Crystal, Space group, Case, Theory, Remark, Result
β-Si₃N₄(0001) slab terminated by 6.0 NH₂ and 6.0 NH per square nanometer of surface, -, "C atom (in C10H14IrO4; bonded to 3 H and C; one of 4 alike) of the adsorbed product of the step N-H* + Ir(acac)3 → N-Ir(acac)2* + Hacac, at a coverage of 0.67/nm²", HSE06 ΔSCF on r2SCAN+rVV10 geometries, not checked against measurements; the product may have lower forms, core-level C 1s binding-energy shift (relative to C bonded to 3 H and C in gaseous Ir(acac)3) -0.41 eV
"Mn–Rb pair (neutral atoms, isolated)", -, "lowest electronic state found, unrestricted calculation", scalar-relativistic MP2, "less sure, as one determinant describes the pair poorly; unlike r2SCAN's", Nα − Nβ at R = 2.4 Å 6
"aqueous conversion of [Co(NH2OH)(OH)(H2O)4]⁺ (octahedral, quartet, ligand bound by 1 amine N, protonated at O on N) to [Co(NH2OH)(OH)(H2O)3]⁺ (trigonal bipyramidal, quartet, ligand bound by 1 amine N, protonated at O on N)", -, "balanced by liquid water; ligand, in any protonation state: hydroxylamine", r2SCAN-D4/SMD//B3LYP-D4 with no outer waters, not checked against measurements, standard Gibbs free energy change at 25 °C 13.6 kJ/mol
H₃PO₄-assisted hydrolysis of the Si–N bond in the SiCN cluster model Si(NH₂)₃-N(CH₃)SiH₃ in aqueous solution, -, "3 added explicit waters, c(etchant) = 1 mol/L, along the associative path", ωB97M-V/SMD//B3LYP-D4, "this method missed its lab check; no saddle was found, so a constrained structure stands in for it", TS1 electronic energy relative to the free reactants (Si-O bond forms) -61.6 kJ/mol; electronic energy of the ninth transition state relative to the separated reactants (Si-N breaks) -96.6 kJ/mol
rutile (titania), -, "F incorporated on the O sublattice, charge 0, spin 1/2, about Cs symmetry, nucleus: O with 3 Ti at 1.88 to 2.02 Å, 2.02 Å from the atom with the most spin", r2SCAN on HSE06 geometries, -, Voronoi spin population of the atom 0.012 electrons
reaction GeCl(OH)₂(g) + e⁻ → Ge(OH)₂(g) + Cl⁻(g), -, -, r2SCAN-D4//ωB97X-D3(BJ), not checked against measurements, thermodynamic energy threshold E_thr at 0 K -1.50 eV
gaseous Mo(CO)4(NH3), -, name: amminetetracarbonylmolybdenum, ωB97M-V//ωB97X-D3(BJ), -, C 2p character of the added electron's orbital in the geometry-optimised anion 41 %; Mo 4d character of the added electron's orbital in the geometry-optimised anion 23 %; O 2p character of the added electron's orbital in the geometry-optimised anion 15 %; Mo 5s character of the added electron's orbital in the geometry-optimised anion 6 %; C 2s character of the added electron's orbital in the geometry-optimised anion 4 %; proportion of the added electron's orbital lying outside the occupied shells of the free atoms at the optimized anion geometry 10 %
gaseous AlCl2(AsH3), -, name: (arsine)dichloroaluminium, ωB97X-D3(BJ), -, charge on the Al atom from Hirshfeld population analysis (HPA) 0.22 e; Hirshfeld net atomic charge on each chlorine -0.26 e; Hirshfeld charge on the arsine ligand 0.29 e; Hirshfeld spin density on Al 0.74; Hirshfeld spin density on each chlorine atom 0.08; Hirshfeld spin population on the arsine ligand 0.10
Ru(0001)-(2×2) with 0.25 ML of O in hcp sites, -, "Cl atom (bonded to Hf, and to 2 Ru of the surface) of intact adsorbed HfCl4, at a coverage of 0.99/nm²", r2SCAN+rVV10, -, length of the Cl–Hf bond 2.47 angstrom; adsorbate–surface Cl–Ru bond length 2.76 angstrom; height h above the top non-H atom of the adsorbate-free slab 1.3 angstrom
interstitial Cl atom beneath the tetragonal WSi₂(112) surface with Si termination, -, "1.2 × 10¹⁴ Cl atoms/cm², most stable position in the 2.15–4.3 Å depth range", rev-vdW-DF2, "this method missed its lab check on pure metals; metastable, as a structure with a displaced host atom lies lower", "chlorine incorporation energy for μ_Cl = E(HCl) − ½ E(H₂) (gas-phase references, negative if exothermic) 7.83 eV; energy relative to adsorbed Cl 9.40 eV"
Pb₂ZrTiO₆ (PZT 50/50), "R3m, no. 160", "F incorporated on the O sublattice, 9b site, 1 Ti and 1 Zr neighbors at an average distance of 2.05 Å", DFT-r2SCAN, -, Bader charge of the F atom in charge state +1 -0.83 e
uncharged aqueous species [B(C₂H₄NO₂)(OH)₂], -, "tetrahedral, singlet, ligand bound by 1 amine N and 1 carboxyl O; ligand, in any protonation state: glycinate", B3LYP-D4/C-PCM with no outer waters, -, highest ν_harm 3826 cm⁻¹
MgZn₇Se₈, "F4̄3m, no. 216", "La incorporated on the Mg sublattice, alloy with an ordered atomic arrangement", DFT-HSE06, this method missed its lab check, maximum stable charge state 1 e; minimum stable charge q_min 0.00 e
Ca/Si co-substituted wurtzite Al₀.₇₅Sc₀.₂₅N with cation-site fractions of 2.08% Ca and 2.08% Si, -, "fully relaxed, single Al₃₄Sc₁₂SiCaN₄₈ SQS", DFT-HSE06, -, "ε11^S (static, ⊥ c) 9.02; clamped static relative permittivity along the c axis 11.91"
"K–Ir pair (neutral atoms, isolated)", -, "lowest electronic state found, relative to the separated-atom limit", scalar-relativistic Hartree-Fock, "not checked against measurements; lacks spin-orbit coupling, which matters here", V(r = 1 Å) 146.1 eV; V(r = 1.1 Å) 93.60 eV; V(r = 1.2 Å) 60.99 eV; V(r = 1.3 Å) 40.06 eV; V(r = 1.4 Å) 26.42 eV; V(r = 1.5 Å) 17.57 eV
otherwise H-covered Si(001)-2×1, -, "reaction Ge2H6(g) → Ge2H5* + H* (dissociative adsorption; Ge2H5 goes to the Ge atom and H to the Si atom) at the two atoms of one dimer (bare Si and bare Ge), 2.36 nm² cell", transition-state theory on ωB97M-V//r2SCAN+rVV10, r2SCAN+rVV10 missed its lab check on barriers, "log10 r (r in s⁻¹ per free site), from the gas phase at 1 Torr and 400 °C 2.4; log10 r (r in s⁻¹ per free site), from the gas phase at 1 Torr and 600 °C 2.3; log10 r (r in s⁻¹ per free site), from the gas phase at 1 Torr and 800 °C 2.2; log10 r (r in s⁻¹ per free site), from the gas phase at 1 Torr and 1000 °C 2.2; log10(k/s⁻¹) from the adsorbed state at 400 °C 9.2; log10(k/s⁻¹) from the adsorbed state at 600 °C 9.9"